Task: estimate the r2SCAN+rVV10 shifted to the HSE06 gap result for RbNa₂Tl₃Cl₆ (space group #12).
Answer: absorption threshold for vertical transitions at α = 1 μm⁻¹ 4.42 eV, calculated absorption onset relative to the band gap 0.23 eV, absorption threshold for vertical transitions at α = 10 μm⁻¹ 4.94 eV, 589 nm absorption coefficient due to k-conserving transitions 0.00 per μm and ideal solar cell efficiency η (thickness L = 0.5 μm, direct absorption) 0.0 %

Task: estimate the r²SCAN result for Ba2YZrO6 (space group Fm-3m).
Answer: highest ν_NQR(O) 0.851 MHz

Task: estimate the r²SCAN result for Dy5Mg24 (space group I-43m).
Answer: Dy 5d contribution to N(EF) in states per eV per Dy atom 1.68

Task: estimate the r2SCAN+U result for LiCrBO₃ (space group #2).
Answer: average net Bader charge per Li atom 0.90 e, average net Bader charge per Cr atom 1.47 e, average net Bader charge per B atom 2.42 e and average net Bader charge per O atom -1.60 e

Q: What does r2SCAN+rVV10 give for PtSbTe (space group #31)?
A: The CIE L* is 75, the colour parameter a* is 0.00, the b* is -4 and the C* value in CIELAB color space is 4.

Task: estimate the r²SCAN result for Rb4AuI2Cl (space group P2/m).
Answer: r2SCAN Eg w/o SOC 3.74 eV

Q: What does r2SCAN shifted to the HSE06 gap give for Tl₂SnF₄ (space group #11)?
A: The refractive index extrapolated to infinite wavelength is 1.97, the high-frequency dielectric constant ε∞ is 3.89, the n(589 nm) is 2.07, the long-wavelength birefringence is 0.086, the Δn at 589 nm is 0.156 and the Abbe number Vd is 12.

Q: What does r²SCAN give for Li2HgPdF8 (space group Cmmm)?
A: The hole effective mass along [100] is 1.3 m_0, the effective hole mass along the crystallographic c axis is 2.0 m_0 and the b-axis hole mass mh,b is 10 m_0.